DFT results

transition-state theory on RPBE with r2SCAN+rVV10's prefactor run on single Ir adatom at an A-type step on Ir(111) with Mg in every other edge site (remark: the same calculation in r2SCAN+rVV10 missed its lab check on barriers; the adatom is metastable, as it's lower once it enters or rearranges the surface; the added element's arrangement is assumed; the prefactor is assumed, and may be tenfold off) finished: single-path rate of adatom descent at the step via atomic exchange at 25 °C = 1.8e+08 s⁻¹, single-path rate of adatom descent at the step via atomic exchange at 100 °C = 1.2e+09 s⁻¹, single-path rate of adatom descent at the step via atomic exchange at 250 °C = 1.1e+10 s⁻¹, single-path rate of adatom descent at the step via atomic exchange at 400 °C = 3.8e+10 s⁻¹
r²SCAN run on TiSi2 (Strukturbericht C54), (131) twin boundary, S on Si site, Si-site substitution at a distance of 1.1 Å from the boundary plane, 0.73 nm² per solute atom, lattice parameters ordered a < b < c (remark: not checked against measurements) finished: segregation energy E_seg (zero: solute substituting in bulk TiSi2, negative: bound) = -0.17 eV
r²SCAN run on a-InGaZnO4 cooled at a rate of 3 × 10¹² K/s, O atom (bonded to 1 In, 1 Ga and 2 Zn; 3.07 Å from the defect) at an O vacancy holding two H (charge +2; as one H on metal and a hydroxyl; the missing O was bonded to 1 In, 1 Ga and 2 Zn; nearest metals Ga at 1.9 Å, Zn at 2.1 Å, Zn at 2.5 Å, In at 2.6 Å and Ga at 3.5 Å) (remark: such values missed their lab check; a learned potential made the glass; includes a lasting rearrangement of the glass) finished: NQCC C_Q for ¹⁷O = 2.43 MHz, electric-field-gradient (EFG) asymmetry η = 0.62
scalar-relativistic CCSD(T) run on neutral I atom interacting with a neutral Ir atom in vacuum, lowest electronic state obtained, classical binary collision, repulsive part of the potential only, energy in the centre-of-mass frame (remark: not checked against measurements) finished: MTCS at 100 eV = 5.76 Å², MTCS at 300 eV = 3.84 Å², MTCS at 1000 eV = 2.22 Å², MTCS at 3000 eV = 1.25 Å²